{"compound": "clean Si(001) 2×1", "system": "reaction SiH3CH3(g) → SiH2CH3* + H* (dissociative adsorption) at neighbouring atoms of two dimers in one row (bare Ge and bare Ge), lateral cell area of 2.36 nm²", "method": "r2SCAN+rVV10", "remark": "a state with two lone dangling bonds may have a lower, spin-polarized form", "bond distance of the new Si-Ge bond in the product state [Å]": 2.37, "bond distance of the new H-Ge bond in the product state [Å]": 1.53}
{"compound": "H-passivated Ge(100)-(2×1), each dimer atom bonded to one H", "system": "reaction Ge-H* + SiMe3(NMe2) → Ge-SiMe3* + HNMe2 (ligand exchange on a hydrogen-ended surface), lateral cell area of 1.28 nm²", "method": "r2SCAN+rVV10", "bond distance of the new Si-Ge bond in the product state [Å]": 2.40}